r2SCAN gives Au6InSn (No. 187) a computed band gap of 0.00 eV.
r2SCAN predicts that NaAgPtF6 (No. 149) has a density of 5.426 g/cm³, a mean distance to the nearest neighbour of 2.053 Å, a lattice constant a of 5.855 Å, a lattice constant c of 4.536 Å and a mean distance from the Na site to its 6 nearest neighbours of 2.421 Å.